Relaxed structures from a DFT study of a Ge dangling bond (backed by two Si and one Ge) near the interface of SiO2 on relaxed Si0.5Ge0.5(001)

They can include metastable forms and reference structures, such as a clean host or a free molecule. Learned potentials proposed many of the starting structures, and made any amorphous part.

A reaction's end (ClGe47H5O73Si89), relaxed in r2SCAN:
215
Lattice="11.1006 0 0 0 11.1006 0 0.0499 0.6202 30.3851" pbc="T T T"
O 10.423 5.563 0.103
O 10.964 0.399 0.32
O 5.365 9.197 0.414
O 3.533 10.977 0.438
Ge 6.641 1.175 0.524
Ge 1.675 7.335 0.464
Si 4.691 4.79 0.693
Si 6.616 6.306 0.721
Si 0.972 1.502 0.817
Si 9.938 10.307 0.798
Si 9.524 4.466 0.896
Si 5.853 8.307 1.703
Si 2.713 0.333 1.819
Ge 5.624 2.945 1.912
Si 2.843 5.752 1.861
Ge 0.103 8.585 1.91
Si 8.234 0.179 2.039
Ge 10.968 3.059 2.112
Si 8.191 5.662 2.312
Ge 4.225 7.192 3.214
Ge 4.123 1.603 3.284
Si 1.453 4.402 3.3
Ge 9.724 7.196 3.333
Si 6.977 9.754 3.288
Si 1.527 9.908 3.288
Ge 9.587 1.589 3.453
Si 6.928 4.183 3.539
Ge 5.526 11.19 4.63
Ge 0.028 0.137 4.68
Si 2.778 3.006 4.696
Ge 0.023 5.735 4.703
Ge 5.498 5.69 4.722
Si 2.847 8.542 4.68
Si 8.362 8.537 4.753
Si 8.312 2.933 4.915
Ge 6.917 1.471 6.142
Ge 1.418 1.578 6.076
Si 4.102 4.348 6.128
Si 9.722 4.364 6.137
Ge 1.449 7.142 6.078
Ge 6.978 7.091 6.089
Si 4.145 9.892 6.095
Si 9.717 9.9 6.116
Ge 0.022 2.982 7.495
Ge 5.53 2.961 7.491
Si 2.747 5.707 7.496
Si 8.328 5.697 7.498
Ge 0.024 8.535 7.495
Ge 5.56 8.532 7.469
Si 8.331 11.219 7.51
Si 2.773 11.251 7.468
Ge 4.112 1.556 8.883
Ge 9.691 1.559 8.87
Si 1.406 4.344 8.888
Si 6.968 4.323 8.874
Ge 4.131 7.117 8.858
Ge 9.679 7.116 8.875
Si 1.427 9.901 8.885
Si 6.955 9.88 8.877
Ge 5.535 5.691 10.245
Si 8.286 8.517 10.242
Si 2.768 2.984 10.257
Si 8.337 2.967 10.255
Ge 11.073 5.677 10.265
Si 2.781 8.523 10.262
Ge 5.556 11.258 10.268
Ge 11.107 11.253 10.277
Si 4.124 4.334 11.639
Ge 1.406 7.084 11.634
Si 4.153 9.883 11.64
Si 9.633 9.88 11.593
Ge 1.424 1.6 11.672
Ge 6.977 1.589 11.669
Si 9.668 4.315 11.665
Ge 6.933 7.112 11.651
Ge 10.997 8.473 12.932
Ge 5.58 3.059 13.047
Si 2.751 5.65 13.037
Si 8.273 5.67 13.012
Si 8.329 11.237 13.027
Si 2.821 11.267 13.001
Ge 11.101 3.005 13.088
Ge 5.516 8.514 13.07
Si 1.314 9.888 14.176
Ge 4.241 1.582 14.412
Ge 9.655 1.578 14.431
Ge 9.65 7.012 14.39
Ge 4.056 7.075 14.436
Si 7 9.849 14.414
Si 1.424 4.34 14.518
Si 6.899 4.47 14.519
Si 2.522 8.487 15.592
Ge 0.042 11.224 15.706
Si 2.818 2.921 15.844
Si 8.286 3.029 15.778
Si 8.349 8.47 15.78
Ge 5.727 11.265 15.841
Ge 11.108 5.738 15.91
Ge 5.49 5.88 15.999
Ge 3.624 10.287 16.639
Si 1.942 0.949 16.881
Si 10.177 9.421 16.918
Si 0.785 7.724 17.055
Si 7.152 1.588 17.212
Ge 9.802 4.139 17.274
Si 4.208 4.262 17.256
Si 6.942 7.363 17.354
H 10.806 3.071 17.728
O 8.393 0.982 18.127
O 7.609 6.164 18.222
O 3.246 5.084 18.347
Si 5.445 2.589 18.445
O 1.754 0.877 18.54
O 6.483 8.497 18.459
O 9.807 9.886 18.45
Cl 3.478 9.306 18.595
O 4.305 1.437 18.742
O 0.96 7.514 18.701
Si 8.752 5.366 19.037
Si 8.992 11.047 19.229
H 1.108 10.452 19.438
Si 2.893 1.498 19.537
O 0.854 5.063 19.543
Si 2.391 4.584 19.635
O 9.781 6.47 19.648
O 2.405 3.005 19.723
Si 0.28 6.55 19.817
O 5.98 3.026 19.914
Si 6.672 9.14 19.948
O 7.71 10.367 19.935
H 1.22 9.049 20.01
O 9.968 0.695 20.297
O 8.052 4.595 20.279
O 0.985 9.949 20.252
O 5.315 9.734 20.616
Si 6.618 4.143 20.883
O 5.579 5.38 20.905
O 3.073 0.875 20.988
O 2.967 5.145 21.021
O 7.189 7.987 20.982
O 4.026 7.491 21.159
O 0.668 7.074 21.292
Si 4.235 5.95 21.582
Si 4.434 8.949 21.738
Si 10.456 11.38 21.807
O 9.88 9.887 22.014
O 3.106 9.708 22.219
O 6.811 3.475 22.325
Si 2.492 11.216 22.286
O 0.895 11.478 22.333
Si 6.923 7.927 22.583
O 9.663 1.268 22.818
Si 0.579 6.877 22.897
O 5.508 8.657 22.94
O 6.91 6.392 23.07
O 4.248 5.758 23.191
O 11.036 5.453 23.292
O 8.089 8.62 23.412
Si 9.607 9.106 23.385
O 2.023 7.026 23.587
O 10.711 7.968 23.551
O 3.117 0.702 23.661
Si 6.526 3.063 23.859
O 5.099 2.352 24.013
O 9.665 3.502 24.109
Si 9.217 1.974 24.186
O 7.608 1.959 24.317
Si 3.241 6.295 24.344
Si 10.101 4.973 24.521
Si 7.206 5.914 24.594
O 9.711 10.054 24.647
Si 4.01 1.439 24.772
O 6.622 4.413 24.763
O 8.808 5.911 24.764
O 2.745 5.038 25.215
O 3.963 7.367 25.307
O 9.835 1.329 25.541
O 3.053 2.452 25.585
O 6.548 6.976 25.633
O 10.91 4.974 25.913
Si 10.214 10.899 25.878
O 4.696 11.533 25.858
O 0.714 10.737 26.055
Si 3.14 3.896 26.277
Si 5.199 7.569 26.332
O 5.263 9.129 26.77
O 4.594 4.177 26.923
Si 4.518 10.53 27.127
O 9.506 10.315 27.217
O 2.933 10.286 27.359
O 2.143 3.908 27.526
Si 10.616 5.005 27.493
Si 1.477 10.938 27.469
O 4.965 6.687 27.673
O 1.44 1.404 27.806
O 9.107 5.52 27.809
O 10.819 3.513 28.129
Si 5.149 5.132 28.097
O 0.555 6.064 28.162
Si 1.211 2.895 28.343
O 6.696 4.689 28.258
O 5.049 11.153 28.545
Si 10.162 9.726 28.571
O 0.632 10.166 28.617
O 10.187 8.125 28.72
Si 7.972 5.38 28.95
Si 0.145 7.063 29.371
O 4.396 4.955 29.522
O 7.446 6.785 29.62
H 7.407 2.307 29.669
O 9.327 10.347 29.804
O 1.617 2.91 29.901
O 8.577 4.434 30.139
Si 5.054 11.275 30.182
H 2.763 8.953 30.342

A reaction's end (ClGe47H5O73Si89), relaxed in r2SCAN:
215
Lattice="11.1006 0 0 0 11.1006 0 0.0499 0.6202 30.3851" pbc="T T T"
O 10.384 5.583 0.108
O 10.935 0.379 0.315
O 5.338 9.184 0.416
O 3.508 10.968 0.425
Ge 6.62 1.161 0.522
Ge 1.657 7.328 0.475
Si 4.675 4.779 0.691
Si 6.597 6.298 0.724
Si 0.942 1.486 0.804
Si 9.912 10.286 0.796
Si 9.502 4.462 0.891
Si 5.828 8.294 1.707
Si 2.687 0.32 1.808
Ge 5.6 2.928 1.91
Si 2.824 5.736 1.862
Ge 0.077 8.57 1.916
Si 8.209 0.16 2.038
Ge 10.946 3.047 2.102
Si 8.166 5.643 2.315
Ge 4.204 7.174 3.217
Ge 4.099 1.582 3.279
Si 1.431 4.382 3.298
Ge 9.702 7.173 3.337
Si 6.954 9.736 3.29
Si 1.506 9.894 3.286
Ge 9.567 1.573 3.446
Si 6.906 4.16 3.538
Ge 5.5 11.168 4.632
Ge 11.106 0.119 4.678
Si 2.755 2.982 4.693
Ge 5.476 5.665 4.721
Ge 11.103 5.712 4.706
Si 2.825 8.523 4.682
Si 8.338 8.513 4.754
Si 8.29 2.91 4.915
Ge 6.897 1.446 6.142
Ge 1.397 1.554 6.076
Si 4.081 4.321 6.124
Si 9.7 4.338 6.141
Ge 1.429 7.119 6.08
Ge 6.956 7.062 6.087
Si 4.125 9.866 6.102
Si 9.696 9.876 6.113
Ge 5.507 2.935 7.49
Ge 11.101 2.954 7.498
Si 2.729 5.677 7.493
Si 8.306 5.672 7.502
Ge 5.54 8.496 7.471
Ge 11.101 8.511 7.495
Si 2.748 11.226 7.473
Si 8.309 11.189 7.509
Ge 4.092 1.528 8.884
Ge 9.67 1.526 8.87
Si 1.39 4.316 8.886
Si 6.945 4.293 8.876
Ge 4.11 7.079 8.862
Ge 9.659 7.09 8.88
Si 6.942 9.838 8.876
Si 1.401 9.873 8.891
Si 8.315 2.931 10.251
Si 2.746 2.956 10.262
Ge 11.059 5.649 10.26
Ge 5.516 5.657 10.256
Si 2.753 8.485 10.259
Si 8.275 8.488 10.26
Ge 5.532 11.208 10.251
Ge 11.079 11.222 10.289
Ge 6.959 1.524 11.644
Si 9.657 4.283 11.649
Ge 1.379 7.057 11.643
Si 4.129 9.837 11.631
Si 9.622 9.848 11.631
Ge 1.401 1.568 11.677
Si 4.099 4.301 11.651
Ge 6.916 7.079 11.661
Ge 5.558 2.971 13.01
Si 2.731 5.64 13.049
Si 8.271 5.628 12.999
Ge 10.987 8.438 12.98
Si 2.788 11.209 12.991
Ge 11.079 2.98 13.088
Ge 5.489 8.483 13.074
Si 8.295 11.205 13.051
Si 1.319 9.854 14.239
Ge 4.202 1.505 14.39
Ge 9.642 1.549 14.439
Si 6.89 4.37 14.437
Ge 9.601 6.99 14.42
Si 6.971 9.799 14.44
Si 1.4 4.322 14.515
Ge 4.063 7.035 14.461
Si 2.543 8.452 15.683
Ge 11.094 11.185 15.738
Si 2.794 2.865 15.789
Si 8.271 3.005 15.767
Si 8.259 8.396 15.834
Ge 11.087 5.724 15.923
Ge 5.567 5.783 15.906
Ge 5.696 11.227 15.871
Ge 3.537 10.348 16.701
Si 1.849 0.986 16.921
Si 10.085 9.4 16.956
Si 4.188 4.218 17.143
Si 0.735 7.738 17.055
Si 7.13 1.573 17.205
Ge 9.719 4.196 17.29
Si 6.744 7.394 17.462
H 10.695 3.136 17.824
O 8.367 0.965 18.129
O 3.058 4.864 18.189
Cl 4.591 7.307 18.287
Si 5.446 2.644 18.401
O 7.462 6.236 18.367
O 6.9 8.787 18.41
O 9.795 9.889 18.513
O 1.711 0.912 18.582
O 1.021 7.663 18.715
O 3.251 9.82 18.681
O 4.234 1.586 18.753
H 3.848 9.032 18.814
H 2.352 9.456 18.775
Si 8.714 5.494 19.048
Si 9 11.089 19.259
O 0.81 5.187 19.539
Si 2.833 1.581 19.561
Si 2.305 4.586 19.585
O 9.784 6.622 19.559
O 6.088 3.093 19.826
Si 0.281 6.691 19.804
O 2.216 3.024 19.877
Si 6.793 9.242 19.951
O 7.757 10.524 20.133
O 10.038 0.741 20.275
O 8.136 4.685 20.341
O 5.29 9.675 20.438
Si 6.684 4.174 20.856
O 3.01 5.235 20.867
O 5.625 5.385 20.914
O 3.169 0.929 20.982
O 7.246 8.052 20.978
O 0.634 7.196 21.294
O 4.093 7.501 21.307
Si 4.266 5.928 21.568
Si 4.515 8.995 21.706
Si 10.486 11.433 21.785
O 9.908 9.938 21.997
O 3.165 9.748 22.137
O 0.973 11.342 22.094
O 6.839 3.456 22.283
Si 2.576 11.253 22.253
Si 6.969 7.993 22.574
O 9.838 1.343 22.851
Si 0.61 6.966 22.894
O 5.63 8.875 22.893
O 6.8 6.478 23.093
O 4.201 5.61 23.16
O 11.021 5.559 23.275
O 8.199 8.555 23.404
Si 9.665 9.164 23.385
O 2.074 7.033 23.543
O 10.841 8.109 23.609
O 3.101 0.721 23.664
Si 6.562 3.061 23.82
O 5.153 2.311 23.995
O 9.718 3.559 24.118
Si 9.288 2.03 24.2
O 7.677 1.98 24.269
Si 3.257 6.261 24.308
Si 10.106 5.05 24.504
Si 7.184 5.94 24.579
O 9.653 10.165 24.612
O 6.633 4.421 24.715
O 8.788 5.955 24.701
Si 4.031 1.451 24.766
O 2.716 5.071 25.241
O 4.033 7.344 25.218
O 3.073 2.483 25.546
O 9.87 1.387 25.573
O 6.576 6.964 25.682
O 10.902 5.074 25.902
Si 10.199 10.935 25.879
O 4.686 11.536 25.858
O 0.696 10.717 26.032
Si 3.137 3.912 26.273
Si 5.2 7.561 26.32
O 5.244 9.124 26.747
O 4.594 4.185 26.91
Si 4.503 10.522 27.12
O 9.492 10.326 27.205
O 2.916 10.278 27.336
Si 1.461 10.931 27.446
O 2.144 3.897 27.522
Si 10.605 5.029 27.482
O 4.915 6.692 27.658
O 1.42 1.403 27.757
O 9.096 5.538 27.801
O 10.803 3.514 28.065
Si 5.134 5.141 28.091
O 6.684 4.712 28.241
O 0.553 6.05 28.189
Si 1.186 2.887 28.313
O 5.03 11.135 28.541
Si 10.149 9.726 28.558
O 0.617 10.175 28.602
O 10.187 8.123 28.693
Si 7.96 5.393 28.943
Si 0.13 7.066 29.379
O 4.385 4.951 29.514
O 7.429 6.791 29.622
H 7.386 2.296 29.667
O 9.308 10.329 29.794
O 1.568 2.888 29.875
O 8.565 4.434 30.122
Si 5.033 11.261 30.18
H 2.743 8.948 30.353

A reaction's end (ClGe47H5O73Si89), relaxed in r2SCAN:
215
Lattice="11.1006 0 0 0 11.1006 0 0.0499 0.6202 30.3851" pbc="T T T"
O 10.425 5.56 0.114
O 10.97 0.406 0.315
O 5.361 9.198 0.416
O 3.531 10.98 0.437
Ge 6.639 1.177 0.525
Ge 1.677 7.336 0.47
Si 4.689 4.789 0.695
Si 6.613 6.306 0.723
Si 0.974 1.509 0.826
Si 9.941 10.314 0.787
Si 9.521 4.465 0.905
Si 5.85 8.307 1.704
Si 2.714 0.333 1.821
Ge 5.622 2.945 1.914
Si 2.842 5.751 1.864
Ge 0.1 8.589 1.906
Si 8.235 0.178 2.034
Ge 10.964 3.058 2.122
Si 8.187 5.665 2.316
Ge 4.223 7.191 3.215
Ge 4.122 1.603 3.285
Si 1.451 4.402 3.302
Ge 9.723 7.199 3.332
Si 6.978 9.754 3.285
Si 1.524 9.909 3.286
Ge 9.583 1.586 3.456
Si 6.926 4.183 3.541
Ge 5.525 11.189 4.628
Ge 0.026 0.136 4.681
Si 2.776 3.005 4.696
Ge 0.021 5.737 4.702
Ge 5.495 5.689 4.724
Si 2.844 8.541 4.679
Si 8.36 8.537 4.753
Si 8.308 2.931 4.916
Ge 6.914 1.47 6.142
Ge 1.416 1.577 6.075
Si 4.099 4.347 6.128
Si 9.719 4.363 6.135
Ge 1.446 7.141 6.076
Ge 6.976 7.091 6.088
Si 4.143 9.89 6.092
Si 9.714 9.899 6.116
Ge 0.019 2.981 7.493
Ge 5.526 2.959 7.49
Si 2.743 5.706 7.494
Si 8.325 5.696 7.497
Ge 0.021 8.533 7.493
Ge 5.556 8.53 7.467
Si 2.77 11.249 7.466
Si 8.328 11.218 7.508
Ge 4.109 1.553 8.881
Ge 9.687 1.558 8.868
Si 1.403 4.343 8.886
Si 6.965 4.321 8.871
Ge 4.127 7.115 8.855
Ge 9.677 7.114 8.874
Si 1.424 9.898 8.883
Si 6.952 9.878 8.874
Ge 5.531 5.688 10.241
Si 8.282 8.515 10.238
Si 2.765 2.982 10.253
Si 8.334 2.965 10.253
Ge 11.07 5.674 10.263
Si 2.778 8.52 10.26
Ge 5.553 11.255 10.265
Ge 11.103 11.25 10.272
Si 4.122 4.331 11.634
Ge 1.403 7.081 11.632
Ge 6.928 7.109 11.644
Si 4.151 9.878 11.637
Si 9.629 9.878 11.589
Ge 1.419 1.597 11.665
Ge 6.974 1.586 11.666
Si 9.665 4.314 11.662
Ge 10.992 8.471 12.928
Ge 5.577 3.055 13.044
Si 2.749 5.646 13.033
Si 8.266 5.67 13.006
Si 8.324 11.234 13.025
Si 2.817 11.265 12.991
Ge 11.096 2.999 13.08
Ge 5.514 8.509 13.066
Si 1.311 9.888 14.166
Ge 4.233 1.576 14.405
Ge 9.65 1.576 14.428
Ge 9.64 7.013 14.386
Ge 4.058 7.069 14.432
Si 6.996 9.845 14.412
Si 1.421 4.331 14.507
Si 6.897 4.468 14.514
Si 2.52 8.484 15.577
Ge 0.039 11.222 15.698
Si 2.811 2.911 15.836
Si 8.282 3.029 15.776
Si 8.342 8.47 15.789
Ge 5.718 11.258 15.834
Ge 11.099 5.726 15.89
Ge 5.489 5.871 15.998
Ge 3.611 10.287 16.633
Si 1.931 0.945 16.887
Si 10.183 9.416 16.909
Si 0.785 7.704 17.025
Si 7.145 1.581 17.201
Si 4.212 4.241 17.245
Ge 9.803 4.136 17.273
Si 6.94 7.353 17.359
H 10.808 3.064 17.715
O 8.403 0.965 18.095
O 7.619 6.159 18.223
O 3.259 5.06 18.343
Si 5.444 2.575 18.446
O 1.748 0.875 18.532
O 6.481 8.482 18.47
O 9.855 9.893 18.468
Cl 3.505 9.264 18.587
O 0.983 7.48 18.652
O 4.304 1.429 18.759
Si 8.771 5.374 19.041
Si 8.992 11.056 19.218
Si 2.876 1.482 19.533
O 0.862 5.051 19.51
Si 2.394 4.57 19.628
O 9.805 6.484 19.629
H 0.262 9.727 19.57
O 2.405 2.992 19.743
Si 0.311 6.55 19.797
H 1.731 9.487 19.833
O 5.998 3.04 19.899
O 7.711 10.367 19.909
Si 6.671 9.14 19.951
O 9.969 0.695 20.291
O 8.068 4.61 20.288
O 0.911 9.724 20.284
O 5.317 9.739 20.621
Si 6.628 4.153 20.878
O 5.59 5.391 20.908
O 3.06 0.847 20.98
O 2.979 5.141 21.008
O 7.198 8.005 20.998
O 4.033 7.495 21.156
O 0.706 6.986 21.289
Si 4.237 5.951 21.577
Si 4.432 8.951 21.739
Si 10.448 11.4 21.812
O 9.85 9.912 21.998
O 3.092 9.705 22.203
O 6.807 3.478 22.32
Si 2.49 11.218 22.296
O 0.892 11.461 22.323
Si 6.922 7.947 22.599
O 9.67 1.296 22.819
Si 0.583 6.847 22.885
O 5.499 8.667 22.948
O 6.92 6.412 23.082
O 4.242 5.765 23.186
O 11.049 5.427 23.318
O 8.077 8.661 23.431
Si 9.608 9.107 23.361
O 10.679 7.937 23.482
O 2.01 7.03 23.607
O 3.118 0.702 23.666
Si 6.521 3.069 23.855
O 5.089 2.366 24.017
O 9.64 3.506 24.144
Si 9.202 1.976 24.194
O 7.592 1.951 24.306
Si 3.237 6.297 24.346
Si 10.102 4.973 24.542
Si 7.214 5.92 24.602
O 9.787 10.041 24.624
Si 4.01 1.443 24.779
O 6.629 4.418 24.759
O 8.815 5.922 24.779
O 2.751 5.035 25.216
O 3.966 7.367 25.309
O 9.81 1.313 25.544
O 3.048 2.448 25.596
O 6.551 6.976 25.645
O 10.913 4.968 25.932
Si 10.23 10.893 25.872
O 4.699 11.534 25.859
O 0.731 10.777 26.065
Si 3.141 3.896 26.282
Si 5.199 7.568 26.338
O 5.265 9.129 26.774
O 4.597 4.173 26.926
Si 4.523 10.531 27.13
O 9.518 10.285 27.198
O 2.939 10.287 27.367
O 2.148 3.914 27.534
Si 10.62 5.001 27.51
Si 1.488 10.948 27.484
O 4.961 6.686 27.677
O 1.465 1.408 27.846
O 9.111 5.517 27.821
O 10.827 3.509 28.147
Si 5.15 5.13 28.1
O 0.558 6.062 28.176
O 6.697 4.69 28.261
Si 1.223 2.903 28.364
O 5.056 11.157 28.547
Si 10.166 9.721 28.566
O 0.635 10.162 28.614
O 10.187 8.122 28.735
Si 7.971 5.379 28.957
Si 0.147 7.061 29.383
O 4.396 4.951 29.524
O 7.445 6.785 29.625
H 7.402 2.309 29.668
O 9.33 10.36 29.789
O 1.626 2.933 29.922
O 8.573 4.433 30.148
Si 5.054 11.277 30.184
H 2.764 8.953 30.344

A reaction's end (ClGe47H5O73Si89), relaxed in r2SCAN:
215
Lattice="11.1006 0 0 0 11.1006 0 0.0499 0.6202 30.3851" pbc="T T T"
O 10.397 5.575 0.129
O 10.911 0.368 0.323
O 5.339 9.191 0.407
O 3.503 10.97 0.423
Ge 6.61 1.17 0.513
Ge 1.655 7.336 0.475
Si 4.672 4.791 0.7
Si 6.594 6.309 0.729
Si 0.923 1.47 0.804
Si 9.891 10.274 0.803
Si 9.499 4.463 0.904
Si 5.824 8.308 1.705
Si 2.682 0.325 1.807
Ge 5.599 2.939 1.911
Si 2.823 5.752 1.867
Ge 0.075 8.574 1.921
Si 8.197 0.171 2.037
Ge 10.948 3.047 2.102
Si 8.165 5.656 2.319
Ge 4.201 7.195 3.219
Ge 4.092 1.598 3.276
Si 1.427 4.397 3.296
Ge 9.698 7.187 3.341
Si 6.944 9.753 3.292
Si 1.502 9.907 3.289
Ge 9.56 1.584 3.446
Si 6.902 4.177 3.543
Ge 5.496 11.193 4.632
Ge 11.105 0.139 4.679
Si 2.755 3.006 4.691
Ge 5.476 5.691 4.725
Ge 11.102 5.73 4.706
Si 2.825 8.545 4.687
Si 8.338 8.538 4.753
Si 8.292 2.931 4.916
Ge 6.894 1.472 6.142
Ge 1.395 1.583 6.074
Si 4.078 4.348 6.125
Si 9.701 4.364 6.142
Ge 1.426 7.142 6.08
Ge 6.958 7.093 6.09
Si 4.123 9.897 6.105
Si 9.694 9.901 6.115
Si 2.749 0.164 7.472
Ge 5.51 2.968 7.49
Ge 11.107 2.987 7.5
Si 2.729 5.709 7.496
Si 8.311 5.705 7.502
Ge 5.548 8.537 7.472
Ge 11.104 8.541 7.495
Si 8.311 11.222 7.51
Ge 4.091 1.572 8.888
Ge 9.674 1.562 8.867
Si 6.949 4.33 8.873
Si 1.39 4.353 8.894
Ge 4.117 7.12 8.852
Ge 9.661 7.125 8.882
Si 1.403 9.912 8.885
Si 6.944 9.883 8.887
Si 8.323 2.973 10.246
Ge 5.522 5.703 10.246
Si 2.77 8.535 10.245
Si 2.755 3.005 10.272
Ge 11.061 5.693 10.27
Si 8.281 8.529 10.264
Ge 5.536 11.265 10.262
Ge 11.085 11.264 10.285
Ge 1.401 7.113 11.624
Si 4.134 9.886 11.634
Si 9.63 9.893 11.628
Ge 1.41 1.607 11.674
Ge 6.961 1.595 11.653
Si 9.652 4.324 11.656
Si 4.112 4.365 11.656
Ge 6.916 7.121 11.659
Ge 5.571 3.059 13.032
Si 2.749 5.717 13.047
Si 8.263 5.676 13.01
Ge 11.033 8.503 12.961
Si 2.801 11.263 12.997
Si 8.291 11.251 13.038
Ge 11.088 3.021 13.079
Ge 5.497 8.529 13.075
Si 1.34 9.908 14.254
Ge 4.236 1.56 14.375
Ge 9.63 1.597 14.414
Ge 9.663 7.024 14.365
Si 6.96 9.861 14.439
Si 1.413 4.388 14.482
Si 6.882 4.467 14.504
Ge 4.032 7.147 14.489
Si 2.803 2.93 15.737
Si 8.368 8.476 15.748
Ge 11.091 11.253 15.711
Si 8.277 3.043 15.77
Si 2.557 8.569 15.756
Ge 11.107 5.764 15.906
Ge 5.651 11.251 15.879
Ge 5.485 5.893 15.979
Si 1.837 1.077 16.86
Si 10.159 9.436 16.942
Ge 3.527 10.434 16.878
Si 0.765 7.752 17.072
Si 7.141 1.571 17.166
Si 4.212 4.193 17.16
Ge 9.793 4.167 17.264
Si 6.982 7.348 17.299
H 10.79 3.098 17.73
O 8.356 0.938 18.106
O 3.1 4.811 18.302
O 7.591 6.179 18.252
Si 5.49 2.631 18.391
H 3.466 6.241 18.383
O 6.638 8.586 18.351
O 1.607 1.154 18.497
Cl 4.004 7.464 18.464
O 9.778 9.854 18.494
O 4.24 1.634 18.695
O 0.967 7.529 18.701
O 3.31 10.311 18.676
Si 8.772 5.403 19.039
H 4.081 9.996 19.174
Si 8.951 11.036 19.229
Si 2.853 1.461 19.508
O 0.815 5.062 19.602
O 9.791 6.522 19.637
Si 2.311 4.471 19.712
O 6.115 2.999 19.844
Si 0.293 6.589 19.828
Si 6.705 9.105 19.882
O 2.369 2.932 20.041
O 7.677 10.386 19.997
O 9.941 0.693 20.283
O 8.109 4.634 20.309
O 5.22 9.573 20.413
O 3.196 0.764 20.915
Si 6.685 4.102 20.861
O 2.979 5.265 20.925
O 5.589 5.282 20.912
O 7.189 7.949 20.925
O 0.665 7.137 21.297
O 4.188 7.424 21.507
Si 4.281 5.838 21.655
Si 4.525 8.957 21.773
Si 10.468 11.396 21.771
O 9.903 9.901 21.994
O 0.965 11.314 22.043
O 3.174 9.689 22.224
Si 2.567 11.199 22.225
O 6.87 3.422 22.3
Si 6.979 7.946 22.538
O 9.836 1.3 22.855
Si 0.644 6.926 22.895
O 5.735 8.955 22.875
O 6.707 6.459 23.105
O 4.192 5.434 23.224
O 11.013 5.54 23.276
O 8.289 8.381 23.311
Si 9.7 9.101 23.371
O 2.109 6.954 23.536
O 3.071 0.738 23.619
O 10.931 8.113 23.61
Si 6.563 3.029 23.834
O 5.162 2.262 23.985
O 9.769 3.508 24.145
Si 9.299 1.989 24.208
O 7.689 1.966 24.293
Si 3.272 6.19 24.332
Si 10.102 5.021 24.501
Si 7.157 5.912 24.574
O 9.584 10.076 24.619
Si 4.011 1.426 24.739
O 6.605 4.393 24.724
O 8.761 5.897 24.652
O 4.077 7.307 25.175
O 2.701 5.069 25.323
O 3.074 2.47 25.53
O 9.867 1.311 25.567
O 6.598 6.943 25.7
O 4.643 11.493 25.83
O 10.882 5.096 25.905
Si 10.164 10.854 25.872
O 0.661 10.622 26.024
Si 3.136 3.873 26.302
Si 5.207 7.536 26.313
O 5.223 9.098 26.746
O 4.593 4.13 26.945
Si 4.475 10.498 27.11
O 9.458 10.276 27.212
O 2.89 10.254 27.338
Si 1.425 10.889 27.432
O 2.136 3.844 27.54
Si 10.594 5.025 27.485
O 4.896 6.66 27.64
O 1.356 1.367 27.708
O 9.088 5.54 27.809
O 10.778 3.5 28.046
Si 5.127 5.12 28.102
O 0.551 6.028 28.204
Si 1.147 2.844 28.297
O 6.68 4.707 28.257
O 5.007 11.125 28.526
Si 10.124 9.697 28.57
O 0.59 10.154 28.608
O 10.173 8.097 28.708
Si 7.954 5.396 28.952
Si 0.132 7.051 29.389
O 4.378 4.955 29.527
O 7.423 6.797 29.625
H 7.382 2.308 29.663
O 9.287 10.308 29.805
O 1.539 2.838 29.855
O 8.561 4.441 30.132
Si 5.023 11.264 30.166
H 2.736 8.957 30.347
